DFT results

compound & case & functional & remark & solute segregation energy to the lowest-energy site from a substitutional site in bulk Cu (negative if bound) [eV] \\
\hline
hafnium at the Σ9 (221)[1-10] symmetric tilt grain boundary in fcc copper & areal solute density 1/0.77 nm⁻² & RPBE & the same calculation in r2SCAN missed its lab check & -0.46 \\